Computed values

We ran r²SCAN+rVV10//rev-vdW-DF2 on the reaction CHCHCHC* + O* → CCHCHC* + OH* on Mo(110) (remark: not checked against measurements) and found that its reaction energy for separately adsorbed reactants and products is 0.79 eV.

We ran rev-vdW-DF2 on r²SCAN+rVV10 geometries on the reaction P=O + NH3 → P(NH2)-OH of one molecule with one P=O bond in amorphous Si28B6P4O75 (BPSG, 3 B : 2 P : 14 Si) (for one 1.45 Å bond taken as typical, with the attacked P fourfold coordinated by O at 1.45, 1.56, 1.57 and 1.58 Å and the doubly bonded O 1-fold coordinated by P) (remark: the same calculation in r2SCAN+rVV10 missed its lab check on reaction energies; the glass is a bond-switching model) and found that its Δ_rE relative to the infinitely separated molecule and glass, negative if exoergic is 0.64 eV.

We ran optB88-vdW//rev-vdW-DF2 on the reaction SiF* + H* → HF* + Si* on Si/Ti-terminated Ti5Si3(0001) (remark: not checked against measurements; the program warned about an electronic state) and found that its reaction energy for separately adsorbed reactants and products is 2.19 eV.

We ran rev-vdW-DF2 on the reaction CH2CC* → CHCC* + H* on Al-terminated Al3Ta(110) (remark: not checked against measurements) and found that its reaction energy for separately adsorbed reactants and products is -0.10 eV.

When Si3H8* → SiH3SiH2* + SiH3* on the Si-terminated ZrSi2(021) surface (c < a < b) is calculated with r²SCAN+rVV10//rev-vdW-DF2 (remark: not checked against measurements; a pose with a barely broken bond is lower), the reaction energy for separately adsorbed reactants and products is -1.96 eV.

We ran RPBE//rev-vdW-DF2 on H abstraction from CH3OH* by Me-amd* yielding CH3O* and HMe-amd* on the (111) surface of iridium (HMe-amd: N,N'-dimethylacetamidine, Me-amd: N,N'-dimethylacetamidinate) (remark: not checked against measurements) and found that its reaction energy for separately adsorbed reactants and products is 0.81 eV.

When the reaction [C8H17O3P]H* + Ru(EtCp)2 → [C8H17O3P]Ru(EtCp)* + EtCpH (Ru(EtCp)2 = bis(ethylcyclopentadienyl)ruthenium) at a full inhibitor layer of octylphosphonic acid (bound by OctPO3H2 + OH* → PC8H18O3* + H2O; 0.7 per nm²) on methylated amorphous SiO2 with 2.8 × 10¹⁴ Si-CH3/cm² and 1.4 × 10¹⁴ OH/cm² (SiOCH model) (A = 1.45 nm² per cell) is calculated with rev-vdW-DF2//r²SCAN+rVV10 (remark: not checked against measurements; one patch of a glass that a learned potential made; the separated products may be too high; the slab may have a lower form), the overall reaction energy, separated reactants to separated products is 1.90 eV.

When the reaction TaCl5 → TaCl4* + Cl* at a full inhibitor layer of butanethiol (bound by BuSH → C4H9* + S* + ½ H2; 2.7 per nm²) on clean W(110) (A = 1.48 nm² per cell) is calculated with optB88-vdW//r²SCAN+rVV10 (remark: not checked against measurements; other bonds change too; the inhibitors move aside, over an unknown barrier), the reaction energy from the separated reactants to the adsorbed products is -1.24 eV.

We ran r²SCAN+rVV10//rev-vdW-DF2 on the reaction Ru(hfac)(CO)2* → Ru(CO)2* + hfac* on Ru(0001) (hfac: hexafluoroacetylacetonate) (remark: this method puts whole depositions too far uphill) and found that its reaction energy for separately adsorbed reactants and products is -0.05 eV.

We ran RPBE//rev-vdW-DF2 on the reaction MoHCp2* → MoH(Cp)* + (Cp)* on Mo/N-terminated β-Mo2N(001) (remark: this method puts whole depositions too far uphill) and found that its reaction energy for separately adsorbed reactants and products is -0.58 eV.

We ran ωB97M-V//r²SCAN+rVV10 on the reaction OH* + Si(nBu)(OH)3 → C4H11O3Si* + H2O (Si(nBu)(OH)3 = butyltrihydroxysilane) on OH-terminated amorphous HfO2 (6.7 OH nm⁻²) (A = 1.19 nm² per cell) (remark: not checked against measurements; one patch of a glass that a learned potential made) and found that its reaction energy from the separated reactants to the adsorbed products is -2.20 eV, its overall reaction energy, separated reactants to separated products is -1.10 eV and its desorption energy E_des of the gas-phase product is 1.10 eV.

We ran r²SCAN+rVV10//rev-vdW-DF2 on the reaction cyclo[CH2CH2CH2CHCH]* → cyclo[CH2CH2CHCHCH]* + H* on Rh(111) (remark: not checked against measurements; the slab's lower magnetic state isn't used) and found that its reaction energy for separately adsorbed reactants and products is -0.37 eV.

When the etch step (*Si)2(*SiH)SiF + HF(g) + HF(g) → (*Si)2SiF2 + *SiH2 + HF(g) (HF breaking the Si-Si dimer bond, with a second HF as the proton's relay) on Si(100)-(2×1):H with one H on each dimer atom (surface area of 1.18 nm² per cell) is calculated with HSE06-D3(BJ)//r²SCAN+rVV10 (remark: not checked against measurements; other bonds change too; the product probably lies well above its usual form), the overall reaction energy, separated reactants to separated products is 0.54 eV.

We ran RPBE//rev-vdW-DF2 on the reaction Ti(CH3)2* + H* → Ti(CH3)* + CH4* on Si-terminated C54-TiSi2(111) (remark: this method puts whole depositions too far uphill) and found that its reaction energy for separately adsorbed reactants and products is -0.89 eV.

We ran rev-vdW-DF2 on I atom transfer from adsorbed CH3I to the Si-terminated TaSi2(10-12) surface, leaving CH3* (remark: not checked against measurements; the surface itself rearranges) and found that its reaction energy for separately adsorbed reactants and products is -1.69 eV.

When the reaction C2H5S* + H2O → EtSH + OH* at a full inhibitor layer of ethanethiol (bound by EtSH → C2H5S* + ½ H2; 6.1 per nm²) on bare Cu(111) (1.48 nm² cell) is calculated with optB88-vdW//r²SCAN+rVV10 (remark: r2SCAN+rVV10 missed its lab check on layers' densities and losses), the reaction energy from the separated reactants to the adsorbed products is 0.80 eV, the overall reaction energy, separated reactants to separated products is 1.71 eV, the reaction energy including product desorption, relative to the separated reactants, with the surface annealed is 1.24 eV and the desorption energy E_des of the gas-phase product is 0.91 eV.

When the reaction SiCl2(g) → SiCl2* (addition to dangling bonds; the Si atom bridges the two sites) at an atom of a step's edge and a top atom bonded to it (bare Si and bare C) on otherwise hydrogen-covered (000-1) face of 4H-SiC with bilayer steps (A = 2.62 nm² per surface cell) is calculated with RPBE//r²SCAN+rVV10 (remark: not checked against measurements), the E(product) − E(separated reactants) is -1.56 eV.

We ran RPBE//rev-vdW-DF2 on the dissociation of adsorbed CH3CH2I into adsorbed C2H5 and I on Co(0001) (remark: not checked against measurements) and found that its reaction energy for separately adsorbed reactants and products is -0.87 eV.

We ran r²SCAN+rVV10 on the reaction C3H7Cl2Si* + H2O → C3H8Cl2OSi + H* at a full inhibitor layer of trichloro(propyl)silane (bound by Si(nPr)Cl3 + H* → SiC3H7Cl2* + HCl; 2.6 per nm²) on amorphous Si3N4, surface groups: 4.3 NH2/nm² + 4.3 NH/nm² (A = 1.16 nm² per cell) (remark: this method missed its lab check on layers' densities and losses; its edge-sharing tetrahedra may be unusually reactive; one patch of a glass that a learned potential made; the slab has a lower form) and found that its reaction energy from the separated reactants to the adsorbed products is -0.66 eV, its overall reaction energy, separated reactants to separated products is 0.12 eV and its desorption energy E_des of the gas-phase product is 0.78 eV.

When Ni(CH2CHCH2)(CH2CHCH)* dissociation into Ni(CH2CHCH2)* and CH2CHCH* on Ni(111) is calculated with optB88-vdW//rev-vdW-DF2 (remark: this method puts whole depositions too far uphill), the reaction energy for separately adsorbed reactants and products is 0.30 eV.

When the reaction H* + Cl* → HCl(g) (recombinative desorption) at the two atoms of one dimer (Ge-H and Sn-Cl) on otherwise unpassivated Ge(001)-(2×1) (A = 2.56 nm² per surface cell) is calculated with rev-vdW-DF2//r²SCAN+rVV10 (remark: not checked against measurements; the reference surface relaxed to a lower form), the ΔE to the non-interacting products (reaction energy) is 1.40 eV, the ΔE_rxn (adsorbed products, before desorption) is 1.25 eV and the desorption energy E_des (gaseous product) is 0.15 eV.

When the surface step Al(CH3)2* + IrCl(CO)3* → Al(CH3)2Cl* + Ir(CO)3* on the Al/Ir-terminated (110) face of IrAl is calculated with rev-vdW-DF2 (remark: this method puts whole depositions too far uphill), the reaction energy for separately adsorbed reactants and products is -0.86 eV.

We ran RPBE//rev-vdW-DF2 on the reaction cyclo[CCHCHCHCH]* → cyclo[CCCHCHCH]* + H* on Mo/Si-terminated tetragonal MoSi2(110) (remark: not checked against measurements) and found that its reaction energy for separately adsorbed reactants and products is -0.45 eV.

When the reaction CH3* + H* → CH4(g) (recombinative desorption) at two bonded surface atoms (Ga-CH3 and N-H) on otherwise adsorbate-free In0.25Ga0.75N(10-10) surface (A = 1.39 nm² per surface cell) is calculated with r²SCAN+rVV10 (remark: not checked against measurements; one random arrangement of the alloy), the ΔE to the non-interacting products (reaction energy) is 1.59 eV, the ΔE_rxn (adsorbed products, before desorption) is 1.33 eV and the desorption energy E_des (gaseous product) is 0.27 eV.